| formula | symmetry | system | method | remark | result |
|---|---|---|---|---|---|
| Na2H3CO4F | P2_1/m | -1% biaxial strain in the (010) plane | vdW-DF-cx | doubtful | hole mass (harmonic mean over directions) 5.460 m_e |
| In4Te2SeS | I-4m2 | - | PET-MAD-S 1.6 (machine-learned potential) | - | energy of formation -0.47 eV/atom |